{"formula": "amorphous indium gallium oxide with an atomic In:Ga ratio of 1:1", "case": "In atom (neighbours O at 2.07, 2.12, 2.15, 2.20 and 2.34 Å; nearest metal Ga at 2.93 Å; 2.23 Å from the defect) at an O vacancy (charge +1; the missing O was bonded to 3 In and 1 Ga; nearest metals In at 2.1 Å, In at 2.2 Å, In at 2.5 Å, Ga at 3.2 Å and Ga at 3.2 Å)", "xc": "HSE06 on r2SCAN geometries", "remark": "a learned potential made the glass; this form is never the stable one in HSE06", "net s spin on the atom (in its PAW sphere) [electrons]": 0.030, "net p spin on the atom (in its PAW sphere) [electrons]": 0.021, "net d spin on the atom (in its PAW sphere) [electrons]": 0.007}